Simulation summary

* m-hafnium oxide, point defect Ru_Hf, net spin moment: 1 μB for charge -3, 0 μB for charge -4, metastable defect configuration for charge -3: DD-r²SCAN + one-dimensional multiphonon theory with HSE06 coupling (remark: one charge is never the lowest (negative U); a lower electronic state was found; the carrier changes its orbital on the way; one vibration describes it poorly; the repulsion is overstated; such values missed their lab check badly, and real capture can be far faster) electron-capture cross section of the -3 charge state at 300 K, direct multiphonon process 2.6e-22 cm²